First-principles data

At the r²SCAN shifted to the HSE06 gap level, LiLa2VO6 (space group P-1) shows a refractive index n at 43° from [010] (λ = 589 nm) of 1.99, an index of refraction at 46° to the a-axis for a wavelength of 589 nm of 2.06 and a refractive index at 589 nm nearly normal to the ab plane of 2.07.